First-principles data

NaMnSe2 in R-3m by r²SCAN → atomic volume 21.4 Å³/atom
CuBe3AlO5 in R3m by HSE06 → calculated min. direct gap 3.92 eV
Tl2AgAuGe2Te6 (100) in C2/c by r²SCAN → E_vac − E_VBM 4.72 eV
Sm5Ir3 in P4/ncc, (100) surface by r²SCAN → vacuum work function 3.08 eV